Calculated properties

DFT-PBEsol gives CsCl-type MnRh a highest spin moment of any atom of 3.312 Bohr magnetons, a directionally averaged bare plasma frequency of 6.013 eV, a ⟨ρλ⟩ (orientational average) of 7.484 10⁻¹⁶ Ω m², a νH of 0.301, a longitudinal wave velocity of the polycrystalline aggregate of 5.846 km s⁻¹ and a transverse sound velocity vt of the polycrystalline aggregate of 3.122 km s⁻¹. Measurements on MnRh (tetragonal CuAu (L1_0) type, P4/mmm) find an ordered moment of 2.3 μB (for Mn, 77 K, neutron diffraction).
EAM (force field) predicts that PdAuAg6 [P4/mmm] (uniaxially strained by -1% along [001]) has a mean atomic volume of 16.6 Å^3/atom.
GFN1-xTB (tight binding) gives WMoS2Se2 [P3m1] (biaxially strained by -2.4% in the (0001) plane) (remark: doubtful: it relaxed to a cell whose proportions differ from the given one's by over 8%) a mean atomic volume of 17.4 Å^3/atom.
MACE-MPA-0 (machine-learned potential) gives HfW2MoN4 [P-3m1] a formation energy of -0.50 eV/atom.
RPBE predicts that TiWO5 [Pm] has a mean atomic volume of 13.6 Å^3/atom.
DFT-PBEsol predicts that SnGeO4 [R-3m] has a mean atomic volume of 24.6 Å^3/atom.
PBEsol0 predicts that Pb3SnS4 [P4/mmm] has a calculated energy gap of 0.97 eV.
DFT-PBEsol gives Pb2TiSnO6 [Pmm2] (+1.8% shear strain between [010] and [001]) a strain energy Es of 0.246 meV atom⁻¹ and a tangential stress of 0.677 GPa.